First-principles data

[DFT (r2SCAN)] zinc metagermanate ilmenite, Ir_Zn defect, site fraction 1/8: computed widest gap in the density of states around EF = 1.483 eV, computed HOMO-LUMO energy gap ΔEHL = 0.000 eV
[r²SCAN+D3(BJ)] ZrTa2MoS8 (space group Pmm2): electron spin polarization in an energy window around EF = 17.55 %, Hill-averaged shear modulus GH = 28.42 GPa, aggregate Young's modulus Y (VRH) = 72.19 GPa, largest local magnetic moment (spin contribution) = 0.336 μ_B, isotropic Poisson ratio (VRH) = 0.270
[hybrid DFT (HSE06)] orthorhombic zinc telluride (ZnTe) (space group Pmmn, orthorhombic), (010) surface, 13.2 Å thick film: ionization potential = 5.6 eV [observed: ZnTe (cubic): ionisation energy 5.76 eV (298 K, photoelectric threshold)]
[DFT (PBEsol)] Tl2HgSe2 (space group Pbam), (010) surface, 17.1 Å film: ionization potential = 5.1 eV
[DFT-LDA] Rb2Cu2ZrS4 (space group C2/m), (010) surface, 5.7 Å film: electron affinity = 2.7 eV
[DFT (r2SCAN)] tetragonal barium iridium nickel silicide (BaIrNiSi₂) (space group I-4m2, tetragonal), Pt_Ni defect, site fraction 1/5: substitutional energy = -0.9 eV
[HISS] monoclinic Y₃Sc₂SiTe₅ (space group C2/m, monoclinic): computed band gap = 0.0 eV
[DFT (PBEsol)] triclinic Rh-Co-Ni-Ag compound Rh₂CoNi₅Ag₄ (space group P1, triclinic): average nearest-neighbor distance around Ni (CN = 12) = 2.612 Å
[mBEEF] orthorhombic Ni-Ti compound NiTi (space group Pnma, orthorhombic), (010) surface, 6.1 Å thick film (remark: doubtful: it includes the strain energy of another functional's geometry): surface energy σ = 2.3 J m-2
[DFT-LDA] cubic dinickel boride (Ni₂B) (space group Fm-3m, cubic), (111) surface, 8.3 Å thick film: density of states within about 0.2 eV of the Fermi energy = 0.346 states/eV per atom
[SevenNet-0 (machine-learned potential)] monoclinic Na₇Ag₅Sb₄O₁₆ (space group P2, monoclinic): Hill-averaged shear modulus GH = 25.11 GPa, aggregate Young's modulus Y (VRH) = 65.16 GPa, frequency of the highest optical mode at Γ in the computed cell = 585.8 1/cm, isotropic Poisson ratio (VRH) = 0.297, isotropic aggregate VP = 4.001 km s⁻¹, polycrystalline transverse sound velocity = 2.149 km s⁻¹
[DFT (r2SCAN)] monoclinic cadmium mercury telluride (Cd₄Hg₃Te₇) (space group C2, monoclinic), S_Te defect (site 5 of 7), site fraction 1/14: substitutional energy = -0.3 eV
[DFT (r2SCAN)] tetragonal La-Sc-In compound LaScIn (space group P4/nmm, tetragonal), (001) surface, 7.8 Å thick film: surface energy σ = 0.6 J m-2
[DFT (r2SCAN)] orthorhombic hafnium molybdenum platinum silicide (Hf₂MoPtSi₂) (space group Pmc2₁, orthorhombic), (110) surface, 10.1 Å thick film: mean nearest-neighbor separation = 2.516 Å, slab thickness d between the centres of the outermost atoms = 9.574 Å, shortest interatomic distance = 2.334 Å
[DFT-LDA] triclinic cadmium thallium antimonide (Cd₃Tl₂Sb₃) (space group P-1, triclinic), P_Sb defect (next to 3 Cd and 1 Sb), site fraction 1/12 (remark: doubtful: it includes the strain energy of another functional's geometry): substitutional energy = 0.1 eV
[SCAN] D022 tantalum trialuminide, Ti_Al defect (site 1 of 2), site fraction 1/27: density of states within about 0.4 eV of the Fermi energy = 0.226 states/eV per atom